DFT results

ZrPt9Ga2 (P4/mmm)
functional: DFT (r2SCAN)
Zr 4d PDOS at E_F (states/eV/Zr atom): 0.22
Pt 5d PDOS at E_F (states/eV/Pt atom): 0.67
Ga 4s PDOS at E_F (states/eV/Ga atom): 0.043
Ga 4p PDOS at E_F (states/eV/Ga atom): 0.082

Mg2RhTe (Cmcm)
functional: DFT (r2SCAN)
Rh 4d PDOS at E_F (states/eV/Rh atom): 0.38
Te 5s PDOS at E_F (states/eV/Te atom): 0.005
Te 5p PDOS at E_F (states/eV/Te atom): 0.19

IrPtP (P21/c)
functional: DFT (r2SCAN)
Ir 5d PDOS at E_F (states/eV/Ir atom): 0.32
Pt 5d PDOS at E_F (states/eV/Pt atom): 0.19
P 3p PDOS at E_F (states/eV/P atom): 0.13

ZrPt (Pm-3m)
functional: DFT (r2SCAN)
Zr 4d PDOS at E_F (states/eV/Zr atom): 1.18
Pt 5d PDOS at E_F (states/eV/Pt atom): 0.39

HfAuAl (P-62m)
functional: DFT (r2SCAN)
Hf 5d PDOS at E_F (states/eV/Hf atom): 0.53
Au 5d PDOS at E_F (states/eV/Au atom): 0.090
Al 3p PDOS at E_F (states/eV/Al atom): 0.11

Y2Nb3Ge4 (P21/c)
functional: DFT (r2SCAN)
Y 4d PDOS at E_F (states/eV/Y atom): 0.46
Nb 4d PDOS at E_F (states/eV/Nb atom): 0.88
Ge 4s PDOS at E_F (states/eV/Ge atom): 0.007
Ge 4p PDOS at E_F (states/eV/Ge atom): 0.12

ZrTa2P (Cmcm)
functional: DFT (r2SCAN)
Zr 4d PDOS at E_F (states/eV/Zr atom): 0.43
Ta 5d PDOS at E_F (states/eV/Ta atom): 0.53
P 3p PDOS at E_F (states/eV/P atom): 0.034

Zr2Co5GaB2 (P4/mbm)
functional: DFT (r2SCAN)
Zr 4d PDOS at E_F (states/eV/Zr atom): 0.27
Co 3d PDOS at E_F (states/eV/Co atom): 0.45
Ga 4s PDOS at E_F (states/eV/Ga atom): 0.025
Ga 4p PDOS at E_F (states/eV/Ga atom): 0.14
B 2p PDOS at E_F (states/eV/B atom): 0.16

MnFeIrGe (Pmn21)
functional: DFT (r2SCAN)
Mn 3d PDOS at E_F (states/eV/Mn atom): 0.37
Fe 3d PDOS at E_F (states/eV/Fe atom): 0.74
Ir 5d PDOS at E_F (states/eV/Ir atom): 0.45
Ge 4s PDOS at E_F (states/eV/Ge atom): 0.023
Ge 4p PDOS at E_F (states/eV/Ge atom): 0.24

Ba4AlGe3 (Pmm2)
functional: DFT (r2SCAN)
Ba 5d PDOS at E_F (states/eV/Ba atom): 0.32
Al 3p PDOS at E_F (states/eV/Al atom): 0.48
Ge 4s PDOS at E_F (states/eV/Ge atom): 0.009
Ge 4p PDOS at E_F (states/eV/Ge atom): 0.093

SnSe3 (P21/m)
functional: r2SCAN+rVV10
Sn 5s PDOS at E_F (states/eV/Sn atom): 0.050
Sn 5p PDOS at E_F (states/eV/Sn atom): 0.049
Se 4p PDOS at E_F (states/eV/Se atom): 0.14

Ti2CoIr2AuAl2 (P-4m2)
functional: DFT (r2SCAN)
Ti 3d PDOS at E_F (states/eV/Ti atom): 0.89
Co 3d PDOS at E_F (states/eV/Co atom): 0.31
Ir 5d PDOS at E_F (states/eV/Ir atom): 0.43
Au 5d PDOS at E_F (states/eV/Au atom): 0.25
Al 3p PDOS at E_F (states/eV/Al atom): 0.29

Dy3Cu4Sn4 (Immm)
functional: DFT (r2SCAN)
Dy 5d PDOS at E_F (states/eV/Dy atom): 0.34
Cu 3d PDOS at E_F (states/eV/Cu atom): 0.062
Sn 5s PDOS at E_F (states/eV/Sn atom): 0.011
Sn 5p PDOS at E_F (states/eV/Sn atom): 0.16

Sr6Pd2Zn (P-31m)
functional: DFT (r2SCAN)
Sr 4d PDOS at E_F (states/eV/Sr atom): 0.34
Pd 4d PDOS at E_F (states/eV/Pd atom): 0.019
Zn 3d PDOS at E_F (states/eV/Zn atom): 0.001

Ti2V3B6 (Cmmm)
functional: DFT (r2SCAN)
Ti 3d PDOS at E_F (states/eV/Ti atom): 0.37
V 3d PDOS at E_F (states/eV/V atom): 0.56
B 2p PDOS at E_F (states/eV/B atom): 0.034

LaAu6Al3 (P1)
functional: DFT (r2SCAN)
La 5d PDOS at E_F (states/eV/La atom): 0.65
La 4f PDOS at E_F (states/eV/La atom): 0.083
Au 5d PDOS at E_F (states/eV/Au atom): 0.062
Al 3p PDOS at E_F (states/eV/Al atom): 0.31

TiNb2Ir (P42/mmc)
functional: DFT (r2SCAN)
Ti 3d PDOS at E_F (states/eV/Ti atom): 0.57
Nb 4d PDOS at E_F (states/eV/Nb atom): 0.51
Ir 5d PDOS at E_F (states/eV/Ir atom): 0.28

BaPdPtAl5 (Imm2)
functional: DFT (r2SCAN)
Ba 5d PDOS at E_F (states/eV/Ba atom): 0.30
Pd 4d PDOS at E_F (states/eV/Pd atom): 0.12
Pt 5d PDOS at E_F (states/eV/Pt atom): 0.16
Al 3p PDOS at E_F (states/eV/Al atom): 0.26

Zr3Ga7 (C2/m)
functional: DFT (r2SCAN)
Zr 4d PDOS at E_F (states/eV/Zr atom): 0.72
Ga 4s PDOS at E_F (states/eV/Ga atom): 0.053
Ga 4p PDOS at E_F (states/eV/Ga atom): 0.17

CaY2ScBi4 (P2/m)
functional: r2SCAN+rVV10
Ca 3d PDOS at E_F (states/eV/Ca atom): 0.22
Y 4d PDOS at E_F (states/eV/Y atom): 0.20
Sc 3d PDOS at E_F (states/eV/Sc atom): 0.23
Bi 6s PDOS at E_F (states/eV/Bi atom): 0.003
Bi 6p PDOS at E_F (states/eV/Bi atom): 0.42

Y4CoBi (P21/c)
functional: DFT (r2SCAN)
Y 4d PDOS at E_F (states/eV/Y atom): 0.42
Co 3d PDOS at E_F (states/eV/Co atom): 0.29
Bi 6s PDOS at E_F (states/eV/Bi atom): 0.006
Bi 6p PDOS at E_F (states/eV/Bi atom): 0.062

NbPtAl (P63/mmc)
functional: DFT (r2SCAN)
Nb 4d PDOS at E_F (states/eV/Nb atom): 1.00
Pt 5d PDOS at E_F (states/eV/Pt atom): 0.26
Al 3p PDOS at E_F (states/eV/Al atom): 0.34

CaLaRh (R-3m)
functional: r2SCAN+rVV10
Ca 3d PDOS at E_F (states/eV/Ca atom): 0.21
La 5d PDOS at E_F (states/eV/La atom): 0.44
La 4f PDOS at E_F (states/eV/La atom): 0.038
Rh 4d PDOS at E_F (states/eV/Rh atom): 0.076

MgZrIn2 (Cmmm)
functional: DFT (r2SCAN)
Zr 4d PDOS at E_F (states/eV/Zr atom): 0.91
In 5s PDOS at E_F (states/eV/In atom): 0.023
In 5p PDOS at E_F (states/eV/In atom): 0.18